Calculated properties

magnesium chloroaluminate (MgAl2Cl8) [C2/c] was studied in r2SCAN+rVV10, where its m_h at 4° to [100] equals 5.2 m0, its hole mass 4° off the ab-plane normal equals 11 m0 and its effective hole mass parallel to b equals 11 m0. HoErAg2Se4 [Cmm2] was studied in r2SCAN shifted to the HSE06 gap, where its static index of refraction (electronic only) equals 2.75, its high-frequency relative permittivity equals 7.56, its n at 589 nm equals 3.05, its optical anisotropy Δn in the long-wavelength limit equals 0.075, its birefringence at 589 nm equals 0.045 and its direct optical absorption onset E_onset at 1 μm⁻¹ equals 2.36 eV. C32H26CuN8O10 [P-1] was studied in r2SCAN+rVV10, where its electron effective mass m_e* (2° off the b-axis) equals 45 m0. strontium carbonate (SrCO3) [C2/m] was studied in r2SCAN shifted to the HSE06 gap, where its direct optical absorption onset E_onset at 1 μm⁻¹ equals 7.39 eV, its calculated optical absorption onset relative to E_g equals 1.19 eV, its direct optical absorption onset E_onset at 10 μm⁻¹ equals 7.98 eV, its linear absorption coefficient (direct transitions, 589 nm) equals 0.00 per μm and its ideal solar cell efficiency η (thickness L = 0.5 μm, direct absorption) equals 0.0 %.